a-InGaZnO (In:Ga:Zn = 4:1:1), O atom (bonded to 2 In and 1 Ga; to 3 In and 1 Ga without the defect; 3.28 Å from the defect) at interstitial H (charge -1; as H on metal; nearest metals In at 1.8 Å, In at 2.1 Å, Zn at 3.0 Å, In at 3.1 Å and In at 3.4 Å) by LAK on r2SCAN geometries (remark: such values missed their lab check; a learned potential made the glass; usually not the lowest form at this charge) => C_Q(¹⁷O) 3.50 MHz
amorphous Ga-Zn mixed oxide with a molar Ga-to-Zn ratio of 5:1, O atom (bonded to 2 Ga and 1 Zn; 3.66 Å from the defect) at an O vacancy holding one H (charge -1; as H on metal; the missing O was bonded to 2 Ga and 1 Zn; nearest metals Ga at 1.4 Å, Ga at 1.8 Å, Zn at 2.8 Å, Ga at 3.2 Å and Ga at 3.3 Å) by r2SCAN meta-GGA (remark: such values missed their lab check; a learned potential made the glass; metals trap two of the electrons) => C_Q(¹⁷O) 6.18 MHz, asymmetry parameter η of the electric field gradient tensor 0.35
amorphous In-Zn mixed oxide with a molar In-to-Zn ratio of 2:1, O atom (bonded to 3 In and 1 Zn at 1.94 to 2.30 Å), pristine, quenched model 3 by LAK on r2SCAN geometries (remark: such values missed their lab check; a learned potential made the glass; the sign means little, as η is near 1) => C_Q(¹⁷O) 2.17 MHz
amorphous In-Zn mixed oxide with a molar In-to-Zn ratio of 1:2, O atom (bonded to 1 In and 3 Zn at 1.98 to 2.15 Å), pristine, quenched model 4 by LAK on r2SCAN geometries (remark: such values missed their lab check; a learned potential made the glass) => C_Q(¹⁷O) -1.76 MHz
amorphous In-Ga mixed oxide with a molar In-to-Ga ratio of 2:1, O atom (bonded to 2 In and 1 Ga; 3.17 Å from the defect) at an O vacancy with one H 2.6 Å away (charge -1; as H on metal; the missing O was bonded to 2 In and 1 Ga; the metals nearest to the vacant site are In at 1.4 Å, In at 1.9 Å, Ga at 2.2 Å, In at 3.4 Å and In at 3.4 Å) by LAK on r2SCAN geometries (remark: such values missed their lab check; a learned potential made the glass; metals trap two of the electrons, and in HSE06 such forms are almost never as stable as charge +1) => C_Q(¹⁷O) 4.18 MHz
amorphous In-Zn mixed oxide with a molar In-to-Zn ratio of 5:1, O atom (bonded to 4 In; 2.71 Å from the defect) at interstitial H (charge -1; as a hydroxyl; nearest metals In at 2.4 Å, In at 2.7 Å, In at 2.8 Å, In at 2.8 Å and Zn at 3.2 Å) by LAK on r2SCAN geometries (remark: such values missed their lab check; a learned potential made the glass; it may ionize in a larger cell; metals trap two of the electrons, and in HSE06 such forms are almost never as stable as charge +1; includes a lasting rearrangement of the glass) => C_Q(¹⁷O) -1.56 MHz
amorphous Ga2O3, O atom (bonded to 3 Ga; 3.62 Å from the defect) at interstitial H (charge -1; as a hydroxyl; nearest metals Ga at 2.4 Å, Ga at 2.5 Å, Ga at 2.7 Å, Ga at 3.3 Å and Ga at 3.3 Å) by r2SCAN meta-GGA (remark: such values missed their lab check; a learned potential made the glass; metals trap two of the electrons; includes a lasting rearrangement of the glass) => C_Q(¹⁷O) 6.64 MHz, asymmetry parameter η of the electric field gradient tensor 0.44
amorphous In-Ga-Zn oxide (In:Ga:Zn = 3:1:2), O atom (bonded to 2 In and 2 Zn; 2.70 Å from the defect) at interstitial H (charge -1; as H on metal; nearest metals In at 1.8 Å, Zn at 2.0 Å, Ga at 2.7 Å, In at 2.8 Å and Zn at 2.9 Å) by r2SCAN meta-GGA (remark: such values missed their lab check; a learned potential made the glass; usually not the lowest form at this charge; includes a lasting rearrangement of the glass) => C_Q(¹⁷O) 2.41 MHz, asymmetry parameter η of the electric field gradient tensor 0.66
a-InGaZnO (In:Ga:Zn = 10:1:1), O atom (bonded to 4 In at 2.13 to 2.39 Å), pristine, quenched model 6 by LAK on r2SCAN geometries (remark: such values missed their lab check; a learned potential made the glass) => C_Q(¹⁷O) 1.85 MHz
a-InGaZnO (In:Ga:Zn = 1:4:1), O atom (bonded to 1 In, 1 Ga and 1 Zn; 3.92 Å from the defect) at an O vacancy (charge 0; the missing O was bonded to 1 In, 1 Ga and 1 Zn; nearest metals In at 2.3 Å, Zn at 2.3 Å, Ga at 2.6 Å, Ga at 2.6 Å and Zn at 3.2 Å) by HSE06 on r2SCAN geometries (remark: such values missed their lab check; a learned potential made the glass; it may ionize in a larger cell; includes a lasting rearrangement of the glass) => C_Q(¹⁷O) -5.13 MHz
amorphous In-Ga oxide (In:Ga = 1:5), O atom (bonded to 3 Ga; 3.23 Å from the defect) at an O vacancy holding one H (charge +1; as H on metal; the missing O was bonded to 1 In and 2 Ga; nearest metals Ga at 1.7 Å, In at 2.2 Å, Ga at 2.8 Å, Ga at 3.0 Å and Ga at 3.3 Å) by LAK on r2SCAN geometries (remark: such values missed their lab check; a learned potential made the glass; includes a lasting rearrangement of the glass) => C_Q(¹⁷O) 5.79 MHz
amorphous In-Ga-Zn oxide (In:Ga:Zn = 3:1:1), O atom (bonded to 3 In at 2.06 to 2.18 Å), defect-free, quenched sample 5 by LAK on r2SCAN geometries (remark: such values missed their lab check; a learned potential made the glass) => C_Q(¹⁷O) 2.90 MHz